First-principles data

formula; symmetry; functional; theoretical energy gap, corrected for any spin-orbit coupling, minus the depth of the self-trapped hole (STH) state measured from the VBM [eV]
orthorhombic GaAlS3; Pnma; derived from HSE06, and from the study of self-trapping (r²SCAN, with the carrier's self-interaction removed), with any spin-orbit correction; 2.90
monoclinic Na2MgSiO4; Pc; derived from HSE06, and from the study of self-trapping (r²SCAN, with the carrier's self-interaction removed), with any spin-orbit correction; 3.44
monoclinic SbO(PO4); C2/c; derived from HSE06, and from the study of self-trapping (r²SCAN, with the carrier's self-interaction removed), with any spin-orbit correction; 2.54
cubic perovskite barium zirconate; -; derived from HSE06, and from the study of self-trapping (r²SCAN, with the carrier's self-interaction removed), with any spin-orbit correction; 3.34
orthorhombic BaSnO2; Pmmn; derived from HSE06, and from the study of self-trapping (r²SCAN+rVV10, with the carrier's self-interaction removed), with any spin-orbit correction; 1.65
orthorhombic Mg2GeO4 (magnesium orthogermanate); Pnma; derived from HSE06, and from the study of self-trapping (r²SCAN, with the carrier's self-interaction removed), with any spin-orbit correction; 3.44
monoclinic SbB3O6; C2; derived from HSE06, and from the study of self-trapping (r²SCAN, with the carrier's self-interaction removed), with any spin-orbit correction; 3.81
rhombohedral In2(CN2)3; R-3c; derived from HSE06, and from the study of self-trapping (r²SCAN+rVV10, with the carrier's self-interaction removed), with any spin-orbit correction; 2.50
orthorhombic Sc2TiO5; Cmc21; derived from HSE06, and from the study of self-trapping (r²SCAN, with the carrier's self-interaction removed), with any spin-orbit correction; 2.99
monoclinic Tl2F3; C2/m; derived from HSE06, and from the study of self-trapping (r²SCAN, with the carrier's self-interaction removed), with any spin-orbit correction; 0.43
monoclinic La2O(CN2)2; C2/c; derived from HSE06, and from the study of self-trapping (r²SCAN+rVV10, with the carrier's self-interaction removed), with any spin-orbit correction; 3.43
hexagonal Pb6GeO8; P63mc; derived from HSE06, and from the study of self-trapping (r²SCAN, with the carrier's self-interaction removed), with any spin-orbit correction; 2.32